Calculated properties

K_i at the 90° Shockley partial in Si (Fd$\bar{3}$m) (Burgers vector 1/6⟨112⟩, line along ⟨110⟩, glide plane (111), core structure: glide set, with the single-period reconstruction, one defect per 15.4 Å of line) was studied in DFT-r2SCAN (remark: this method missed its lab check; the clean core has a lower form, which was corrected for), where its binding energy to the dislocation in charge state +1 (positive = attractive) equals 2.91 eV. Within DFT-r2SCAN, B_Si substitutional defect at a 30° Shockley partial with Si core in SiC (F$\bar{4}$3m) (Burgers vector 1/6⟨112⟩, line along ⟨110⟩, glide plane (111), core structure: glide set, with its core atoms paired along the line, one defect per 12.3 Å of line) (remark: this method missed its lab check in Si) is found to have a binding energy to the dislocation (positive = attractive) at a Fermi level 0.49 eV above the VBM of 2.80 eV and a binding energy to the dislocation (positive = attractive) at a Fermi level 1.72 eV above the VBM of 0.74 eV.